Simulation summary

With LAK, we obtain for the (010) surface of ZrTiO4 [P2/c] (10.2 Å film) an electron affinity of 4.66 eV.
Calculations on a 2D form of monoclinic Sb6S4Te5 [No. 8] (1 layer) with mBEEF (remark: doubtful) yield an electron affinity of 4.53 eV.
Calculations on the trigonal ordered CdS0.5Se0.5(11-20) surface [No. 156] (4.2 Å film) with r2SCAN meta-GGA yield an electron affinity of 3.63 eV.
With r2SCAN+D3(BJ)-ATM, we obtain for the monoclinic SrAg2Te2(010) surface [No. 15] (8.8 Å film) an electron affinity of 2.30 eV.
Calculations on the cubic Rb2MnI6(111) surface [No. 225] (6.4 Å film) with HSE06 hybrid DFT yield an electron affinity of 5.61 eV.
Calculations on the (11-20) surface of SrCaNCl [R3m] (11.2 Å film) with revTPSS yield an electron affinity of 1.41 eV.
Calculations on the monoclinic SbP5(001) surface [No. 11] (5.4 Å film) with r2SCAN+SOC yield an electron affinity of 4.42 eV.
With HISS, we obtain for a sheet of Pt3Se4Te2 (remark: doubtful) an electron affinity of 3.87 eV.
With HISS, we obtain for the monoclinic Ga2V2O7(110) surface [No. 12] (4.9 Å film) (remark: doubtful: the cells may be in different spin or electronic states, so their differences needn't come from the stated change) an electron affinity of 3.98 eV.
Calculations on a 2D form of monoclinic PdSnSe4 [No. 10] (2 layers) with DFT-LDA yield an electron affinity of 5.29 eV.
Calculations on the (11-20) surface of Al2PSb [R3m] (10.3 Å film) with GGA-PBEsol yield an electron affinity of 4.60 eV.
With HSE06 hybrid DFT, we obtain for the (010) surface of InSb3Se6 [P21/m] (8.2 Å film) an electron affinity of 3.88 eV.
Calculations on the wolframite-type MgWO4(001) surface [No. 13] (7.4 Å film) with PBE0@PBE yield an electron affinity of 3.17 eV.
With sX-LDA, we obtain for the orthorhombic Ba2CaS3(010) surface [No. 71] (12.3 Å film) an electron affinity of 2.23 eV.
With HISS, we obtain for a 2D form of orthorhombic ZrSnS2Se2 [No. 31] (3 layers) an electron affinity of 6.07 eV.
With v2-sregTM, we obtain for a (100)-cut slab of TlInSe (about 11 Å thick (on the ordered crystal's own axes), with Cs for the outermost Tl) an electron affinity of 1.86 eV.